Computed values

compound	symmetry	system	functional	remark	mean atomic volume [A^3/atom]
ZrTiVS<sub>6</sub>	P3m1, trigonal	-	HSE06+D3(BJ)	-	18.6
tetragonal SrCuO<sub>2</sub>	-	-	r2SCAN meta-GGA	-	13.2
CsSiSe<sub>3</sub>	P-1, triclinic	-	r²SCAN-L	-	33.2
ZrMo5C6	P4/mmm	-	PET-MAD-S 1.6 (machine-learned potential)	-	10.8
V<sub>2</sub>ZnCu	P4mm, tetragonal	-	rev-vdW-DF2	-	13.3
ordered ReSTe<sub>0.25</sub>Se<sub>0.75</sub>	R3m, rhombohedral	-	DFT (PBEsol)	-	19.1
Mg3HgO4	C2/m	-	DFT-LDA	-	10.6
Nb2VW	Fm-3m	-	r²SCAN+D3(BJ)	-	16.1
Au2AgIn2Sn	P-4m2	-2.25% biaxial strain in the (001) plane	r²SCAN+SOC	-	22.8
La<sub>6</sub>Sc<sub>2</sub>SO	Fm-3m, cubic	-	r2SCAN meta-GGA	-	30.7
Pt<sub>2</sub>CuZn	I4/mmm, tetragonal	-	PET-OMAD-S (machine-learned potential)	-	13.6
Ru<sub>2</sub>AuAl<sub>3</sub>	Cmmm, orthorhombic	-	r2SCAN meta-GGA	-	13.9
K<sub>2</sub>Cd<sub>2</sub>STe<sub>2</sub>	C2/m, monoclinic	-	PET-OMAD-S (machine-learned potential)	-	32.5
CuBi<sub>2</sub>VO<sub>6</sub>	C2/m, monoclinic	-	HSE06 hybrid DFT	doubtful: a missing or small moment may come from starting with too little spin, or none	12.6
GeSi3	P3m1	-	DFT-LDA	-	20.4
SrIrGe2	R-3m	-	MACE-MPA-0 (machine-learned potential)	-	21.8
AgSc<sub>2</sub>AsSe<sub>2</sub>	I-4m2, tetragonal	under uniaxial strain of +1% in the [100] direction	DFT (PBEsol)	-	26.8
MoSi	P4/nmm, tetragonal	-	HISS	-	13.6
NbNi<sub>2</sub>Cu	I4/mmm, tetragonal	-	HSE06 hybrid DFT	-	12.4
Zr2AuAg	P4/mmm	-	DFT-LDA	-	18.4
InO	I4/mmm, tetragonal	-	MACE-MPA-0+D3(BJ) (machine-learned potential)	-	18.6
Ti<sub>2</sub>MoNi	Cmmm, orthorhombic	-	DFT (PBEsol)	doubtful: it relaxed to a cell whose proportions differ from the given one's by over 8%	14.3
ordered Ga<sub>0.5</sub>Al<sub>0.5</sub>N	I-42d, tetragonal	(100)-plane biaxial strain: +1.6%	r2SCAN meta-GGA	-	11.1
CaScTaAu<sub>2</sub>	I-4m2, tetragonal	-	OFR2	-	22.5